Calculated properties

PBE0@PBE run on ZnCdMgO3 (space group Imm2, No. 44), +3% uniaxial strain parallel to [100] finished: computed bandgap energy = 2.97 eV
r2SCAN meta-GGA run on Zn3Mg2O5 (space group Imm2, No. 44), under biaxial strain of -1% in the (001) plane finished: mh* (harmonic average over directions) = 1.200 mₑ, strain energy Es = 0.858 meV/atom, mean biaxial stress (tension positive) = -1.136 GPa
GGA-PBE run on TiSi (space group Cmmm, No. 65) finished: average volume per atom = 14.6 Å3/atom
SevenNet-l3i5 (machine-learned potential) run on Al2InSc3N6 (space group Cm, No. 8), under biaxial strain of -1.5% in the (001) plane finished: average volume per atom = 10.6 Å3/atom
GGA-PBEsol run on VTaO5 (space group Pm, No. 6), external pressure of 4.5 GPa finished: computed bandgap energy = 0.95 eV
WC run on PbSnSeTe (space group P4/mmm), +2.4% biaxial strain in the (001) plane finished: average volume per atom = 31.9 Å3/atom
r2SCAN meta-GGA run on cubic V3Si finished: density of states N(E) averaged over approximately EF ± 0.2 eV = 1.427 states/eV per atom
GGA-PBE run on GaIn3N4 (space group Cm) finished: mean In-site bond distance (CN = 4) = 2.172 Å
PW91 run on NaAlO2 (space group Fd-3m) finished: average volume per atom = 16.2 Å3/atom
HSE06 hybrid DFT run on SiGe (space group Cm), +1.6% biaxial strain in the (010) plane, other dimensions held finished: computed bandgap energy = 1.06 eV; vs measured: Si0.5Ge0.5 (alloy, amorphous): optical gap = 1.45 eV (film, hydrogenated a-Si,Ge:H, about 50 at.% Ge, glow discharge, Tauc plot)
GGA-PBE run on SiSbAsO7 (space group P63, No. 173), under biaxial strain of +1.6% in the (11-20) plane finished: unit-cell parameter a = 5.073 Å, unit-cell edge length c = 13.38 Å, ρ = 3.799 g cm⁻³, avg. NN distance rNN = 1.766 Å, min. Si–1NN distance = 1.782 Å, maximum first-shell bond length around silicon = 1.840 Å
optB88-vdW run on BiSbS3 (space group C2, No. 5), under biaxial strain of +2% in the (001) plane finished: mh* (harmonic average over directions) = 0.696 mₑ
r2SCAN meta-GGA run on In5CuNi4 (space group P4/m, No. 83) finished: average volume per atom = 15.4 Å3/atom
DFT-LDA run on GaLiOTe (space group P3m1, No. 156) finished: density of states N(E) averaged over approximately EF ± 0.2 eV = 0.409 states/eV per atom, avg. Fermi velocity vF = 6.021 10⁵ m/s
PBE+U run on YAgCr3O8 (space group P3m1) finished: net spin moment = 0.46 Bohr magnetons per atom
rev-vdW-DF2 run on HfTiC2 (space group R3m, No. 160) finished: wavenumber of the lowest-lying optical phonon at the Brillouin zone centre (negative if imaginary) = 121.3 1/cm